{"formula": "La3Sc", "sg": "Imm2", "case": "(100) facet, 7.2 Å film", "xc": "DFT-r2SCAN", "N(E) within ~0.2 eV of E_F [states/eV per atom]": 1.511}
{"formula": "Al2Bi2Cl8Cu2S3", "sg": "P6_3/m", "case": "freestanding sheet, 2 layers", "xc": "PBE+D3(BJ)", "energy of cleavage [J/m²]": 0.2}
{"formula": "ordered Sn0.5Ge0.5", "sg": "Pmma", "case": "neutral tin vacancy, 32-atom cell, Ge-rich", "xc": "RPBE+D3", "remark": "doubtful: it includes the strain energy of another functional's geometry", "ΔE_f [eV]": 1.1}
{"formula": "HgTe", "case": "(110) film, about 7 Å thick, with Se for the outermost Te", "xc": "DFT-PBE", "mean NN distance [Å]": 2.727, "thickness excluding van der Waals radii [Å]": 4.614, "nearest-neighbour separation between a substitutional atom and the host film [Å]": 2.686}
{"formula": "CSi3", "sg": "Fmm2", "xc": "GFN1-xTB (tight binding)", "N(E) within ~0.4 eV of E_F [states/eV per atom]": 0.059}
{"formula": "Ni2Pt", "sg": "P2/m", "xc": "vdW-DF-cx", "N(E) within ~0.2 eV of E_F [states/eV per atom]": 1.620, "spin polarization near the Fermi level [%]": -60.91, "maximum site-projected spin moment [μB]": 0.747}
{"formula": "AsGaIn2Sb2", "sg": "P3m1", "case": "(11-20) facet, 6.6 Å film", "xc": "DFT-r2SCAN", "surface formation energy [J/m²]": 0.5}
{"formula": "AuCu I", "case": "(110) facet, 4.0 Å film", "xc": "DFT-PBE", "N(E) within ~0.2 eV of E_F [states/eV per atom]": 0.343}
{"formula": "zinc-blende magnesium selenide", "case": "(110) facet, 6.3 Å film", "xc": "DFT-r2SCAN", "theoretical direct band gap [eV]": 3.388, "observed": "bulk MgSe (zinc blende, F-43m): band gap = 4.05 eV (300 K)"}
{"formula": "Ga3AsSb2", "sg": "P3m1", "case": "Sn substituting for Ga (next to 1 As and 3 Sb), 1 in 12", "xc": "r²SCAN+rVV10", "remark": "doubtful: it includes the strain energy of another functional's geometry", "substitution energy [eV]": 1.2}
{"formula": "Al3Ga5S2Se2Te4", "case": "freestanding sheet", "xc": "DFT-PBEsol", "remark": "doubtful", "electron affinity (EA) [eV]": 4.0}
{"formula": "Al12W", "sg": "Im-3", "case": "neutral aluminum self-interstitial, 26-atom cell", "xc": "DFT-PBEsol", "N(E) within ~0.4 eV of E_F [states/eV per atom]": 0.302}
{"formula": "FeNiSb", "sg": "R3m", "case": "gold dopant on a nickel site, 1 in 8", "xc": "vdW-DF", "remark": "doubtful", "total spin moment m_s of the cell [μB]": 0.060, "maximum site-projected spin moment [μB]": 3.029}
{"formula": "La2Cu2Cd", "sg": "Cmmm", "case": "(100) surface, 6.5 Å film", "xc": "DFT-PBE", "WF [eV]": 3.2}
{"formula": "GeBiInTe4", "case": "sheet, under +1% of biaxial strain in its plane", "xc": "PBE0", "remark": "doubtful", "ionization potential (IP) [eV]": 5.7}
{"formula": "cesium manganese trichloride", "sg": "R3m", "case": "neutral chlorine vacancy (site 1 of 3), 30-atom cell, from the pure elements", "xc": "PET-OMat-S (machine-learned potential)", "ΔE_f [eV]": 3.2}